Calculated properties

Calculations on a free-standing (-111) film of 6 cation layers cut from monoclinic (P21/c) ZrO2 (bare, doped with 1 Ca for Zr and 1 O vacancy per 44 Å² cell, dopants in the second cation layer) with r2SCAN+rVV10 (remark: not checked against measurements; includes a move of the O vacancy to the surface) yield an average bond-vector change from doping in cation layer 1, counting from the doped side of 0.82 angstrom, an average bond-vector change from doping in cation layer 2, counting from the doped side of 0.38 angstrom, an average bond-vector change from doping in cation layer 3, counting from the doped side of 0.16 angstrom, an average bond-vector change from doping in cation layer 4, counting from the doped side of 0.09 angstrom, an average bond-vector change from doping in cation layer 5, counting from the doped side of 0.05 angstrom and an average bond-vector change from doping in cation layer 6, counting from the doped side of 0.04 angstrom.